First-principles data

r²SCAN gives Ti2FeRhSb2 (space group R3m, no. 160) a (ρλ)_max (worst transport axis) of 777 ×10⁻¹⁶ Ω m².
r²SCAN gives Zr4Al (space group I4/m, no. 87) a ħω_p of 3.48 eV, an rms Fermi velocity ⟨v_F²⟩^(1/2) of 2.94 ×10⁵ m/s, a ρλ of 13.3 ×10⁻¹⁶ Ω m², an ωp,min of 3.35 eV, an ωp,max of 3.72 eV and a resistivity × MFP along the best axis of 11.5 ×10⁻¹⁶ Ω m².